- scandium germanide ScGe3 (space group Cmcm, orthorhombic): LDA energy of formation -0.5 eV/atom
- cobalt indium aluminum antimonide CoIn3Al8Sb12 (space group P1, triclinic), (1 1 0)-oriented surface: r²SCAN+rVV10 surface energy 0.8 J/m2
- Pd18BTe24 (space group Cm, monoclinic), no spin: r²SCAN energy of formation -0.3 eV/atom
- intermetallic Ta4NiAl (space group P4/nbm, tetragonal), (2 1 1)-oriented surface, no spin: r²SCAN work function 4.3 eV